First-principles data

Crystal, Symmetry, System, lab value, Functional, Remark, Result
Rb2Na2Cd2TeSe3, Pm, -, -, DFT-PBEsol, -, formation energy per atom -0.9 eV per atom
AgAlO2, P63/mmc, "In substituting for Ag, 12.5% In", "undoped AgAlO2 (β, cristobalite type): band gap 2.95 eV", HSE12s, -, theoretical maximum bandgap in the neighbourhood of the Fermi energy 0.694 eV; theoretical energy separation between the highest filled and lowest empty states 0.396 eV
Pb3CdSSe3, Cm, "(010) surface, 6.3 Å film", -, HISS, doubtful: it includes the strain energy of another functional's geometry, γ_surf 0.4 J/m²
monoclinic SnGeS2Se2, P21/m, "nanosheet, 4 layers", -, rev-vdW-DF2, -, direction-averaged hole mass mh (harmonic mean) 0.421 m_e
ScTi5Co6, Immm, -, -, DFT-PBEsol, -, minimum optical phonon frequency ω_min at the Γ point (imaginary modes negative) 112.0 cm-1
trigonal Rh9La3B2Sb, P-3m1, -, -, DFT-PBEsol, -, average DOS within approximately ±0.4 eV of the Fermi level 0.681 states/eV per atom
cubic Sn2Eu2O7, Fd-3m, -, -, DFT-r2SCAN, -, average DOS within approximately ±0.4 eV of the Fermi level 0.189 states/eV per atom; DOS spin polarization near EF 98.67 %; maximum local spin moment 5.904 Bohr magnetons
GdTe3, -, nanosheet, -, HISS, -, average DOS within approximately ±0.4 eV of the Fermi level 0.158 states/eV per atom; maximum local spin moment 7.088 Bohr magnetons
tetragonal KRb4F5, I4/m, "(110) surface plane, 12.4 Å film", -, SevenNet-0 (machine-learned potential), -, γ_surf 0.3 J/m²
Sr4GeS5, I4, "neutral S-on-Ge antisite, 40-atom cell, from the pure elements", -, LAK, doubtful: it includes the strain energy of another functional's geometry, formation energy E_f 2.0 eV
trigonal AlRuSrO6, P312, "(11-20) surface plane, 10.0 Å film", -, DFT-HSE06, -, net magnetic moment μ 0.1 μB/atom
monoclinic TaFeCaO5, C2/c, "Fe_Ca^{0} center, 32-atom cell", -, DFT-HSE06, doubtful, theoretical maximum bandgap in the neighbourhood of the Fermi energy 1.826 eV
tetragonal GdCsTe4, P4/nbm, "(100) surface plane, 10.2 Å film", -, DFT-HSE06, -, theoretical E_gap 1.4 eV
La5Ga4Al, P4/mmm, -, -, DFT-PBEsol, without LO-TO splitting, ω_max(Γ) 206 cm-1
rhombohedral KBrF6, R-3m, "Na_K center, 1 in 8", -, PET-OMat-S (machine-learned potential), -, energy of substitution 0.8 eV
trigonal Ga6PAs2Sb3, P3m1, "H_i^{0} center, 36-atom cell", -, DFT-HSE06, doubtful, total spin magnetic moment of the cell 0.500 Bohr magnetons; maximum local spin moment 0.034 Bohr magnetons
monoclinic Cu4HgP2, C2/m, -, -, DFT-PBEsol, "doubtful: the cells may differ in a second way, such as a distortion that only some of them made, so their differences needn't come from the stated change", average DOS within approximately ±0.4 eV of the Fermi level 0.416 states/eV per atom
PtPd5, C2/m, "(100) surface, 9.0 Å film", -, r2SCAN+SOC, -, average DOS within approximately ±0.2 eV of the Fermi level 1.848 states/eV per atom
orthorhombic VTiO4, Pmc21, -, -, DFT (LDA), -, V/N 15 Å³ per atom
rhombohedral Ga4InAs3Sb2, R3m, "(11-20) surface plane, 6.3 Å film", -, DFT-r2SCAN, -, γ_surf 0.6 J/m²
rhombohedral Al2Mn2V3, R-3m, "(10-11) surface plane, 10.6 Å film", -, DFT-PBEsol, -, γ_surf 3.2 J/m²
monoclinic ZrHfS2Se2, P21/m, "nanosheet, 2 layers", -, DFT (LDA), -, ionization potential 6.0 eV
orthorhombic RhZrMg, Pnma, -, -, DFT-HSE06, doubtful: it includes the strain energy of another functional's geometry, formation energy per atom -0.7 eV per atom
monoclinic Sn3Ir2, C2/c, "(010) surface plane, 9.0 Å film", -, DFT (LDA), -, average DOS within approximately ±0.2 eV of the Fermi level 0.341 states/eV per atom